formula  symmetry  functional  remark  DOS within ~0.2 eV of E_F [states/eV per atom]
TaIr2  Fd-3m, no. 227  PBEsol+SOC  -  0.995
TiPt2Se3Te3  P31m, no. 157  rev-vdW-DF2  -  0.195
PdPt2BiTe  P21/m, no. 11  DFT-LDA  doubtful: the cells may differ in a second way, such as a distortion that only some of them made, so their differences needn't come from the stated change  0.534
Nb3W2  I4/mmm, no. 139  r2SCAN+SOC  -  0.810